DFT results

Compound, Symmetry, Functional, Density of states at the Fermi energy [per eV per atom]
CoMnGe, P4/nmm, r²SCAN, 0.47